When the gas-phase reaction SiF3(NHiPr) → SiF3(NH2) + propene is calculated with r2SCAN-D4//PBE0-D3(BJ) (remark: not checked against measurements), the 298 K reaction enthalpy is 68.9 kJ mol⁻¹.